Calculations on Ca6Sn2NF [Fm-3m] with PET-MAD-S 1.6 (machine-learned potential) yield a ΔE$_{f}$ of -1.45 eV per atom.

With MACE-MPA-0+D3(BJ) (machine-learned potential), we obtain for ordered MgAl$_{1.5}$Ga$_{0.5}$Te$_{4}$ [C2, no. 5] an atomic volume of 32.0 Å3/atom.

With DFT-LDA, we obtain for Rh$_{\mathrm{Ir}}$ (4-fold site) in BaIr$_{2}$Sn$_{2}$ [Cmme, no. 67] (1 out of 12) a density of electronic states g(E) within roughly 0.4 eV on either side of the Fermi level of 0.634 states/eV per atom.

Calculations on Br$_{\mathrm{S}}$ in HfTaSSe$_{3}$ [P3m1, no. 156] (1 out of 4) with rVV10 (remark: doubtful: the average over energy may be far from the value at the Fermi level itself, and can even change the other way) yield a density of electronic states g(E) within roughly 0.4 eV on either side of the Fermi level of 0.337 states/eV per atom.

Calculations on Al5P3AsSb [R3m] with HSE06 hybrid DFT yield a computed E$_{g}$ (direct) of 1.433 eV.

Calculations on the (11$\bar{2}$0) facet of MgY$_{2}$GeO$_{6}$ [R$\bar{3}$, no. 148] (5.4 Å thick film) with r2SCAN+rVV10 yield a CBM depth below vacuum of 2.74 eV.

With DFT (PBEsol), we obtain for Mg4SnGeO8 [F-43m] an atomic volume of 10.7 Å3/atom.

Calculations on KTlCl2 [R-3m] with r2SCAN meta-GGA yield a length of lattice vector a of 4.485 Å and a c-axis length of 22.24 Å.

With r2SCAN+SOC, we obtain for V substituting for Hf in Hf4GeSi [P4/mcc] (1 in 16) a density of electronic states g(E) within roughly 0.4 eV on either side of the Fermi level of 0.413 states/eV per atom.

With r2SCAN+rVV10, we obtain for V$_{\mathrm{O}}$[0] (site 3 of 3) in AgInSe$_{2}$O$_{8}$ [C2/m, no. 12] (36-atom host supercell, chemical potentials taken from the elemental phases) a formation energy of 1.49 eV.

Calculations on a slab cut parallel to the (10$\bar{1}$0) plane of Zr$_{6}$PdSe$_{2}$ (thickness: approx. 13 Å, indexing: ordered cell) with MS-B86bl yield a work function of 3.44 eV.

Calculations on Zn5HgS6 [P1] with PET-MAD-S 1.6+D3(BJ) (machine-learned potential) yield a ΔE$_{f}$ of -0.77 eV per atom.

Calculations on the (101) facet of MgY$_{3}$Ir$_{2}$ [P4/mmm, no. 123] (9.9 Å thick film) with HSE03 yield a density of electronic states g(E) within roughly 0.2 eV on either side of the Fermi level of 0.636 states/eV per atom.

Calculations on Co$_{4}$MnAlGa$_{2}$ [P4/mmm, no. 123] with HSE06 hybrid DFT (remark: doubtful: it includes the strain energy of another functional's geometry) yield a mixing enthalpy with respect to Fm$\bar{3}$m Co$_{2}$MnGa and Fm$\bar{3}$m Co$_{2}$AlGa of -19.25 meV/atom.

Calculations on AlSeCl [P3m1, no. 156] with HSE06+D3 yield a bulk modulus B of 19 GPa.

Calculations on Sb$_{\mathrm{As}}$[0] (site 4 of 5) in In$_{3}$Al$_{4}$As$_{5}$Sb$_{2}$ [Cm, no. 8] (42-atom host supercell, chemical potentials taken from the elemental phases) with HSE06 hybrid DFT (remark: doubtful: it includes the strain energy of another functional's geometry) yield a formation energy of 0.56 eV.